bond-breaking step that turns adsorbed SiI3CH3 into adsorbed SiI2CH3 plus iodine adatom on Si/Ti-terminated Ti5Si3(0001) / rev-vdW-DF2 (remark: not checked against measurements; the program warned about an electronic state) / ΔE of reaction with adsorbates at infinite separation: -3.39 eV
(110) surface of MgF2, ligand transfer F* + BCl3 → Cl* + BFCl2, which hands Cl to a top Mg atom (originally bonded to 5 F; already with 1 Cl in place of as many F), lateral cell area of 1.58 nm² / ωB97M-V//r²SCAN+rVV10 (remark: not checked against measurements; the product has a lower form) / reaction energy at infinite separation of both reactants and products: 0.39 eV / energy to desorb the gaseous product: 0.78 eV
non-crystalline SiOCN with 11 atom % H (represented by Si40O40N18C10H14), reaction Si-C + HCl → Si-Cl + H-C of one molecule with one Si-C bond, representative Si–C bond (1.88 Å) at an Si with 2 O, 1 N and 1 C neighbours, the leaving C having 4 Si neighbours at 105°, 111° and 122° to it / r²SCAN on r²SCAN+rVV10 geometries (remark: the same calculation in r2SCAN+rVV10 missed its lab check on reaction energies; the glass is a bond-switching model) / energy of the product minus that of the free molecule plus the empty glass: 0.75 eV
decomposition of AlH(CH3)2* to AlH(CH3)* + CH3* on Cl-covered Al/Sc-terminated Al3Sc(111) at 8.6 Cl/nm², simulation cell of 1.16 nm² in the surface plane / r²SCAN+rVV10//rev-vdW-DF2 (remark: this method puts whole depositions too far uphill; an adsorbed state may be short-lived) / ΔE of reaction with adsorbates at infinite separation: -0.12 eV
ring-opening reaction of cyclo[CCHCHCHCHCH]* to adsorbed CHCHCHCHCHC over Co(0001) / optB88-vdW//rev-vdW-DF2 (remark: not checked against measurements) / ΔE of reaction with adsorbates at infinite separation: 0.00 eV
surface reaction of adsorbed AlH3Cl with adsorbed Cu, giving adsorbed AlH2Cl and CuH, on the mixed Al/Cu-terminated (001) face of η2-CuAl with axes ordered b < c < a / rev-vdW-DF2 (remark: this method puts whole depositions too far uphill) / ΔE of reaction with adsorbates at infinite separation: -0.28 eV
bare Pt(111), reaction MoF6 → MoF5* + F* (dissociative adsorption), 1.07 nm² cell / RPBE//r²SCAN+rVV10 (remark: not checked against measurements; its electronic state is in doubt) / reaction energy with the separated reactants as the zero of energy, to the product: 1.71 eV
the reaction TiCp2(NH)* → TiCp(NH)* + (Cp)* on N/Ti-terminated TiN(100) / rev-vdW-DF2 (remark: this method puts whole depositions too far uphill) / ΔE of reaction with adsorbates at infinite separation: 0.21 eV
reaction Al(acac)(CH3)* → Al(CH3)* + acac* on Al/Cu-terminated θ-CuAl2(101), acac: acetylacetonate / optB88-vdW//rev-vdW-DF2 (remark: this method puts whole depositions too far uphill) / ΔE of reaction with adsorbates at infinite separation: 0.94 eV
hydroxylated hexagonal-phase La2O3 (0001) (OH coverage = 10.0 nm⁻²), reaction O-H* + WF6 → O-WF5* + HF (first ligand exchange), 1.20 nm² slab cell / r²SCAN+rVV10 (remark: not checked against measurements; other bonds change too) / E_rxn (separated products vs. separated reactants): -2.43 eV / pre-desorption reaction energy, from separated reactants to adsorbed products: -3.12 eV / desorption energy of the volatile product: 0.69 eV
Nb2O5 glass, reaction Nb-O + NH3 → Nb-NH2 + H-O of one molecule with one Nb-O bond, for one 1.86 Å Nb–O bond selected for low product energy, attacked Nb coordinated by 5 O, leaving O by 2 Nb, Nb–O–Nb angle 110° / rev-vdW-DF2 on r²SCAN+rVV10 geometries (remark: the same calculation in r2SCAN+rVV10 missed its lab check on reaction energies; a learned potential made the glass; other bonds change too; the search is unsure in glasses with a metal; the attacked bond doesn't fully break; counted from a lower form of the glass) / energy of the product minus that of the free molecule plus the empty glass: -0.83 eV
reaction AlH(CH3)2* → AlH(CH3)* + CH3* on Al-terminated RuAl(100) precovered with 6.5 CH3 per nm², simulation cell of 1.07 nm² in the surface plane / RPBE//rev-vdW-DF2 (remark: this method puts whole depositions too far uphill; the layer rearranges into a higher form than its reference, and a lower one may exist) / ΔE of reaction with adsorbates at infinite separation: 0.42 eV
La2Hf2O7 glass, reaction La-O + HF → La-F + H-O of one molecule with one La-O bond, at one typical 2.58 Å bond of the attacked LaO9 unit, leaving-group O attached to 2 Hf and 2 La, its other bonds at 92°, 98° and 140° to this one / r²SCAN on r²SCAN+rVV10 geometries (remark: the same calculation in r2SCAN+rVV10 missed its lab check on reaction energies; a learned potential made the glass; other bonds change too; the search is unsure in glasses with a metal; the molecule falls apart with no barrier; the attacked bond doesn't fully break) / energy of the product minus that of the free molecule plus the empty glass: -0.65 eV
La2Si2O7 glass, reaction Si-O + H2S → Si-SH + H-O of one molecule with one Si-O bond, single reaction site chosen for low E_product, 1.58 Å bond, first shell of attacked Si: 4 O, of leaving O: 1 Si and 2 La, θ at O = 103° and 147° relative to the bond / PBE0-D3(BJ) on r²SCAN+rVV10 geometries (remark: the same calculation in r2SCAN+rVV10 missed its lab check on reaction energies; a learned potential made the glass; other bonds change too; the search is unsure in glasses with a metal; the molecule falls apart with no barrier; the attacked bond doesn't fully break) / energy of the product minus that of the free molecule plus the empty glass: 0.41 eV
a-SiO2 with 2.1 OSiMe3/nm² and 2.1 OH/nm², etch step (*O)3Si(OH) + HF(g) + NH3(g) → (*O)3SiF + H2O(g) + NH3(g) (HF replacing OH, with NH3 as the proton's relay), reaction site: Si, initial bonds to O: 1.60, 1.61, 1.62 and 1.65 Å, bond broken: 1.62 Å, cell area: 1.45 nm² / r²SCAN+rVV10 (remark: not checked against measurements; one patch of a glass that a learned potential made; one site of one small amorphous model) / energy of reaction for infinitely separated reactants and products: -0.15 eV / energy change on forming the adsorbed products from the separated reactants: -1.39 eV / combined desorption energy of the two volatile products: 1.24 eV
the reaction AlH3Cl* → AlH3* + Cl* on Al-terminated Ni2Al3(10-11) / optB88-vdW//rev-vdW-DF2 (remark: this method puts whole depositions too far uphill) / ΔE of reaction with adsorbates at infinite separation: -0.21 eV
uncovered W(110) surface, reaction Me* → CH2* + H* (ligand's decomposition on a metal; following CH4 → Me* + H), 1.13 nm² slab cell / rev-vdW-DF2//r²SCAN+rVV10 (remark: not checked against measurements) / reaction energy ΔE: -0.29 eV / energy of reaction to the product, lowest-energy site found: -0.40 eV
Si(100)-2×1 slab with the dangling bond of every dimer atom saturated by one H, reaction Si-H* + InCl3 → Si-InCl2* + HCl (ligand exchange on a hydrogen-ended surface), periodic cell with a 1.18 nm² cross section / HSE06-D3(BJ)//r²SCAN+rVV10 (remark: not checked against measurements; other bonds change too) / energy of reaction ΔEr (reactants and products both separated): -0.23 eV / pre-desorption reaction energy E_rxn (vs. separated reactants): -0.65 eV / energy of desorption of the volatile reaction product: 0.42 eV
borosilicate glass with a 4:15 molar ratio of boron to silicon (model composition Si30B8O72), reaction Si-O + H2 → Si-H + H-O of one molecule with one Si-O bond, representative scissile bond of 1.63 Å, attacked Si center 4-fold coordinated by O, departing O 2-fold by Si with a bond angle of 126° / PBE0-D3(BJ) on r²SCAN+rVV10 geometries (remark: the same calculation in r2SCAN+rVV10 missed its lab check on reaction energies; the glass is a bond-switching model) / energy of the product minus that of the free molecule plus the empty glass: 1.42 eV
(0001) face of β-Si3N4 bearing 6.0 NH2 and 6.0 NH per 100 Å², reaction N-InMe2* + N2H4 → N-InMe(NHNH2)* + CH4 (co-reactant's ligand exchange; following N-H* + InMe3 → N-InMe2* + CH4; the grafted In is bonded to one N and two NH2 of the surface), periodic cell with a 1.50 nm² cross section / RPBE//r²SCAN+rVV10 (remark: not checked against measurements) / energy of reaction ΔEr (reactants and products both separated): -0.43 eV / reaction energy from separated reactants to separated products at the most favorable site found: -0.68 eV / pre-desorption reaction energy E_rxn (vs. separated reactants): -0.36 eV / energy of desorption of the volatile reaction product: -0.07 eV
reaction CH3OH* → CH3* + OH* on Ir(111) precovered with 1.9 (MeCp) per nm², simulation cell of 1.61 nm² in the surface plane / rev-vdW-DF2 (remark: not checked against measurements) / ΔE of reaction with adsorbates at infinite separation: -0.27 eV
HCOOH(ads) → CHOH(ads) + O(ads) on acetylacetonate-covered Mo(321) (1.8 ligands/nm²), 1.67 nm² cell, acac: acetylacetonate / RPBE//rev-vdW-DF2 (remark: not checked against measurements; the layer has a lower arrangement that the search missed) / ΔE of reaction with adsorbates at infinite separation: -1.01 eV
the reaction ZrF4* + AlI2* → AlFI2* + ZrF3* on Al-terminated D023-ZrAl3(110) / RPBE//rev-vdW-DF2 (remark: this method puts whole depositions too far uphill) / ΔE of reaction with adsorbates at infinite separation: 0.37 eV
fluorinated α-Al2O3(0001), with 15.3 F per nm², ligand transfer F* + TiCl4 → Cl* + TiFCl3, which hands Cl to a top Al atom (originally bonded to 3 O and 3 F; already with 1 Cl in place of as many F), 1.37 nm² cell / ωB97M-V//r²SCAN+rVV10 (remark: not checked against measurements; a surface atom is also pulled from its site) / energy of the adsorbed product state with respect to the separated reactants: 1.54 eV
a-Si2N2O with coverages of 1.7 nm⁻² for NH2, 3.4 nm⁻² for OH and 3.4 nm⁻² for NH, etch step (*NH)2(*O)Si(OH) + HF(g) + HF(g) → (*NH)(*O)SiF(OH) + *NH2 + HF(g) (HF breaking the Si-N back bond, with a second HF as the proton's relay), cleavage of the 1.73 Å bond of the Si initially coordinated by O at 1.62 and 1.66 Å and N at 1.70 and 1.73 Å, cell area 1.18 nm² / r²SCAN+rVV10 (remark: not checked against measurements; its edge-sharing tetrahedra may be unusually reactive; one patch of a glass that a learned potential made; one site of one small amorphous model; the surface is metastable, as it has a lower form) / energy of reaction for infinitely separated reactants and products: -1.28 eV / energy change on forming the adsorbed products from the separated reactants: -1.85 eV / E_des of the gaseous product: 0.57 eV
reaction Ni(CH3NC(CH3)NCH2)(Me-amd)* → Ni(Me-amd)* + CH3NC(CH3)NCH2* on Al-terminated NiAl(100), Me-amd: N,N'-dimethylacetamidinate / RPBE//rev-vdW-DF2 (remark: this method puts whole depositions too far uphill) / ΔE of reaction with adsorbates at infinite separation: -0.68 eV
Ge(111):H (1 H per top Ge), etch step (*Ge)GeH(OH)2 → *GeH + Ge(OH)2(g) (Ge(OH)2 leaving), periodic slab with a lateral area of 1.25 nm² / HSE06-D3(BJ)//r²SCAN+rVV10 (remark: not checked against measurements) / reaction energy to the adsorbed final state, before desorption: 0.68 eV
reaction HfCp2* → Hf(cyclo[CCHCHCHCH])(Cp)* + H* on Si-terminated HfSi(210) (axes b < c < a) / rev-vdW-DF2 (remark: this method puts whole depositions too far uphill) / ΔE of reaction with adsorbates at infinite separation: -0.56 eV
silicon-rich hydrogenated amorphous silicon nitride (SiN:H) with 13% H (modelled as Si52N56H16), reaction Si-H + HBr → Si-Br + H2 of one molecule with one Si-H bond, at one 1.48 Å bond picked as typical, with the attacked Si bonded to 1 H and 3 N, and the leaving H to 1 Si / rev-vdW-DF2 on r²SCAN+rVV10 geometries (remark: the same calculation in r2SCAN+rVV10 missed its lab check on reaction energies; the glass is a bond-switching model; the molecule splits at another bond first) / net reaction energy (zero at infinitely separated molecule and glass, byproduct evolved as free gas, exothermic negative): -0.77 eV
Si0.5Ge0.5(001)-(2×1) at the Si in-plane lattice parameter (ε = −2.0%), otherwise clean, reaction SnH2* → SnH* + H* (decomposition of an adsorbed fragment; the group's H moves to a surface Si atom that is two bonds from its site) bridging the two atoms of one dimer (Si and Si), 2.36 nm² slab cell / r²SCAN+rVV10 (remark: not checked against measurements; one random arrangement of the alloy) / reaction energy ΔE: -0.72 eV
Zr2Al2O7 glass, reaction Al-O + HCl → Al-Cl + H-O of one molecule with one Al-O bond, at one typical 1.81 Å bond of the attacked AlO5 unit, leaving O shared by 1 Al and 2 Zr, its other bonds at 101° and 125° to this one / PBE0-D3(BJ) on r²SCAN+rVV10 geometries (remark: the same calculation in r2SCAN+rVV10 missed its lab check on reaction energies; a learned potential made the glass; other bonds change too; the search is unsure in glasses with a metal; the molecule falls apart with no barrier; the attacked bond doesn't fully break) / energy of the product minus that of the free molecule plus the empty glass: 1.37 eV
CH3OH* → CH2OH* + H* on Rh(111) precovered with 1.3 hfac nm⁻², 1.57 nm² cell, hfac: hexafluoroacetylacetonate / RPBE//rev-vdW-DF2 (remark: not checked against measurements) / ΔE of reaction with adsorbates at infinite separation: 0.24 eV